First-principles data

[transition-state theory on rev-vdW-DF2//r²SCAN+rVV10] amorphous SiO2 with 4.1 OH per nm², reaction O-[C3H9Si]* + HfCl4 → O-HfCl3* + [C3H9Si]Cl at a full inhibitor layer of (dimethylamino)trimethylsilane (bound by SiMe3(NMe2) + H* → SiC3H9* + C2H7N; 2.8 per nm²), less one molecule per cell,, 1.45 nm² cell, gas at 10 Pa (remark: not checked against measurements; one patch of a glass that a learned potential made; the slab has a lower form; with estimated vibrations): common logarithm of the forward reaction rate coefficient (per second, from the adsorbed state) at 250 °C = -2.4